When C15 TaV2 (space group Fd-3m, #227) is calculated with DFT (r2SCAN) (remark: doubtful), the room-temperature resistivity is 115 μΩ-cm.
We ran LAK on zinc telluride (+0.5% equibiaxial strain in (001)) and found that its directional harmonic mean hole mass ⟨1/mh*⟩⁻¹ is 0.234 m0, its ΔE vs. the undeformed cell is 0.940 meV per atom and its ⟨σ∥⟩ (tension positive) is 0.305 GPa. Measurements on unstrained ZnTe (F-43m) find a hole mass of 0.6 m_e (300 K).
When CuAl3 (space group P4/mmm) is calculated with PET-OMAD-S (machine-learned potential), the bulk modulus B is 91 GPa.
We ran RPBE+D3 on MgZn2O3 (space group I-4m2) (+3% uniaxial strain along [001]) and found that its electron effective mass is 0.23 m0.